DFT results

Crystal  Space group  Method  Result
TaW3Ni  P4/nmm  GGA-PBE  ρ 16.98 g/cm3; E_compound − E_competing phases 18 meV/atom; cohesive energy 7.74 eV per atom; N(EF) 0.36 per eV per atom
CsAgMnF6  F-43m, cubic  r²SCAN+U  volume per atom 17.3 Å^3/atom